compound & space group & case & functional & remark & substitution energy [eV] \\
\hline
Sc2S3 & Fddd & Te substituting for S (site 1 of 2), 1 in 24 & MACE-MPA-0 (machine-learned potential) & - & 1.4 \\
MgNiP & P63/mmc, hexagonal & P-site Se, substituted fraction x = 1/8 & TPSS & doubtful: it includes the strain energy of another functional's geometry & 0.1 \\